We ran r2SCAN+U on F4 Mg1 Ni1 in I41md and found that its average spin moment per Ni atom including induced moments is 2 μ_B.
When F8 Ga1 Mo1 Na2 in Cmmm is calculated with r2SCAN+U, the average spin moment per Mo atom including induced moments is 3 μ_B.
We ran r2SCAN+U on F6 Mn4 O1 in P42/nmc and found that its average spin moment per Mn atom including induced moments is 5 μ_B.
When Cl6 Li1 Tl2 V1 in C2/m is calculated with r2SCAN+U+rVV10, the average spin moment per V atom including induced moments is 2 μ_B.
When Ba3 O9 Ru2 Sr1 in P-3m1 is calculated with r2SCAN, the average spin moment per Ru atom including induced moments is 2.74 μ_B.
We ran r2SCAN+U on Cr1 In1 O6 Te1 in P-31c and found that its average spin moment per Cr atom including induced moments is 3 μ_B.
We ran r2SCAN on HoCoSi in Pnma (remark: With all its spins parallel, the crystal lies 29 meV per spin above this order in r2SCAN, which is far less than in the model. So its spins don't follow the model, and none of these values can be relied on) and found that its average spin moment per Co atom including induced moments is 0.74 μ_B.
When Fe1 Ge1 Hf1 in Pnma is calculated with r2SCAN, the average spin moment per Fe atom including induced moments is 2.06 μ_B.
We ran r2SCAN+U+rVV10 on Cl6 Cs1 Mn1 Rh1 in P312 and found that its average spin moment per Mn atom including induced moments is 5 μ_B.
When Ba2 Ir1 La1 O6 in Fm-3m is calculated with r2SCAN, the average spin moment per Ir atom including induced moments is 1.98 μ_B.
When olivine-type NaGdGeO4 is calculated with r2SCAN, the average spin moment per Gd atom including induced moments is 7 μ_B.
We ran r2SCAN+U on Ba1 C2 Co1 O6 in P-1 and found that its average spin moment per Co atom including induced moments is 3 μ_B.
We ran r2SCAN on As1 Fr1 Mn1 in P4/nmm and found that its average spin moment per Mn atom including induced moments is 4.65 μ_B.
When Be13 Eu1 in Fm-3c is calculated with r2SCAN+U, the average spin moment per Eu atom including induced moments is 7.13 μ_B.
We ran r2SCAN on Ac2MnSnS6 in P21/c and found that its average spin moment per Mn atom including induced moments is 4.89 μ_B.
We ran r2SCAN+rVV10 on C9H8MnO6 in P21 and found that its average spin moment per Mn atom including induced moments is 5 μ_B.
We ran r2SCAN+U on F8 Hg2 Mn1 in C2/m and found that its average spin moment per Mn atom including induced moments is 3 μ_B.
We ran r2SCAN on Fe2GaSi in P4/mmm and found that its average spin moment per Fe atom including induced moments is 0.14 μ_B.
We ran r2SCAN+U on KMo(SO4)2 in P-3 and found that its average spin moment per Mo atom including induced moments is 3 μ_B.
We ran r2SCAN on C14H14MnN10 in P-1 and found that its average spin moment per Mn atom including induced moments is 4.95 μ_B.
When Cu1 Sn4 V1 in P4/mcc is calculated with r2SCAN (remark: With all its spins parallel, the crystal lies 46 meV per spin above this order in r2SCAN, which is far less than in the model. So its spins don't follow the model, and none of these values can be relied on), the average spin moment per V atom including induced moments is 1.68 μ_B.
We ran r2SCAN+U on La4 Li1 Ni1 O8 in Cmmm and found that its average spin moment per Ni atom including induced moments is 1 μ_B.
When Fe1 Ga2 Sc8 in C2/m is calculated with r2SCAN, the average spin moment per Fe atom including induced moments is 2.97 μ_B.
We ran r2SCAN on Cr1 O6 Pa1 Ru1 in P-31c and found that its average spin moment per Cr atom including induced moments is 2.8 μ_B and its average spin moment per Ru atom including induced moments is 1.8 μ_B.
When Co(H2PO2)Cl·H2O in Pbca is calculated with r2SCAN+U+rVV10, the average spin moment per Co atom including induced moments is 3 μ_B.
When O9 Re2 V1 in Cmc21 is calculated with r2SCAN+U+rVV10, the average spin moment per V atom including induced moments is 1 μ_B.
We ran r2SCAN on Cr1 O4 Sn1 in I-4m2 and found that its average spin moment per Cr atom including induced moments is 1.99 μ_B.
When VSbSe4 in C2/m is calculated with r2SCAN, the average spin moment per V atom including induced moments is 1.54 μ_B.
When V2CoSi in Ama2 is calculated with r2SCAN, the average spin moment per Co atom including induced moments is 0.91 μ_B.
When Gd1 Li1 P2 S6 in P-1 is calculated with r2SCAN, the average spin moment per Gd atom including induced moments is 7 μ_B.
We ran r2SCAN+U on Ba3 Ni1 O9 Sb2 in P-3m1 and found that its average spin moment per Ni atom including induced moments is 2 μ_B.
When Mg1 O4 Rh1 Zn1 in Imma is calculated with r2SCAN, the average spin moment per Rh atom including induced moments is 0.94 μ_B.